DFT results

Task: estimate the r²SCAN+rVV10 result for BiScO4 in I41md.
Answer: elastic shear modulus 75 GPa and Young's modulus (Y) 196 GPa

Q: What does DFT-PBEsol give for KHf2S4 in P21/m?
A: The elastic shear modulus is 23 GPa and the Young's modulus (Y) is 58 GPa.

Q: What does DFT-r2SCAN give for OSc2SiSm2Sn in C2/m?
A: The elastic shear modulus is 55 GPa and the Young's modulus (Y) is 138 GPa.

Task: estimate the r²SCAN+rVV10 result for Ag2BaS4Ti in I222.
Answer: elastic shear modulus 16 GPa and Young's modulus (Y) 42 GPa

Q: What does r²SCAN+rVV10 give for Ge2SSe in R3m?
A: The elastic shear modulus is 27 GPa and the Young's modulus (Y) is 66 GPa.

Q: What does DFT-r2SCAN give for La2O3 in Pbcn?
A: The elastic shear modulus is 45 GPa and the Young's modulus (Y) is 121 GPa.

Task: estimate the r²SCAN+U result for Ca7Cu7F32KY in P2.
Answer: elastic shear modulus 34 GPa and Young's modulus (Y) 88 GPa

Q: What does DFT-r2SCAN give for Pd3Cu22Ag2Au9 in C2/m?
A: The elastic shear modulus is 43 GPa and the Young's modulus (Y) is 117 GPa.

Q: What does DFT-r2SCAN give for Bi2K3O12V3 in C2/c?
A: The elastic shear modulus is 26 GPa and the Young's modulus (Y) is 65 GPa.

Q: What does r²SCAN+rVV10 give for Bi12Se19 in C2/m?
A: The elastic shear modulus is 20 GPa and the Young's modulus (Y) is 51 GPa.

Task: estimate the r²SCAN+rVV10 result for Br3OTa in C2/m.
Answer: elastic shear modulus 17 GPa and Young's modulus (Y) 41 GPa

Q: What does DFT-r2SCAN give for BiPt63 in Fm-3m?
A: The elastic shear modulus is 54 GPa and the Young's modulus (Y) is 152 GPa.

Task: estimate the DFT-r2SCAN result for RhCu3H in R3m.
Answer: elastic shear modulus 60 GPa and Young's modulus (Y) 161 GPa

Task: estimate the r²SCAN+U result for Ba4Fe3HgO32S8 in P-3.
Answer: elastic shear modulus 25 GPa and Young's modulus (Y) 62 GPa

Task: estimate the DFT-r2SCAN result for Th3MnSi5 in P6/mmm.
Answer: elastic shear modulus 71 GPa and Young's modulus (Y) 176 GPa

Task: estimate the r²SCAN+rVV10 result for AlAsSe in Pm.
Answer: elastic shear modulus 15 GPa and Young's modulus (Y) 39 GPa

Task: estimate the DFT-r2SCAN result for Al15O24W in R32.
Answer: elastic shear modulus 155 GPa and Young's modulus (Y) 387 GPa

Task: estimate the r²SCAN+rVV10 result for As12CsSc18Te9 in P-62m.
Answer: elastic shear modulus 20 GPa and Young's modulus (Y) 52 GPa

Task: estimate the r²SCAN+rVV10 result for Cs2NiSTe2 in P1.
Answer: elastic shear modulus 9 GPa and Young's modulus (Y) 25 GPa

Task: estimate the DFT-PBEsol result for NaScTe in I4/mmm.
Answer: elastic shear modulus 18 GPa and Young's modulus (Y) 46 GPa

Task: estimate the DFT-r2SCAN result for BiPt5Y10 in P4/nbm.
Answer: elastic shear modulus 17 GPa and Young's modulus (Y) 47 GPa

Task: estimate the DFT-r2SCAN result for MnO4U in Pbcn.
Answer: elastic shear modulus 57 GPa and Young's modulus (Y) 153 GPa

Task: estimate the r²SCAN+rVV10 result for half-Heusler RuTeZr.
Answer: elastic shear modulus 68 GPa and Young's modulus (Y) 178 GPa

Task: estimate the r²SCAN+rVV10 result for hexagonal BMg3N3.
Answer: elastic shear modulus 40 GPa and Young's modulus (Y) 108 GPa